- tetragonal La₂MgO₄ (I4/mmm): r2SCAN bulk modulus K 149 GPa
- monoclinic Mn₃(PO₄)₂ (P2₁/c): r2SCAN+U bulk modulus K 70 GPa
- hexagonal YHg₂ (P6/mmm): r2SCAN bulk modulus K 74 GPa
- Sc4RhGa3 (P4/mmm): r2SCAN bulk modulus K 96 GPa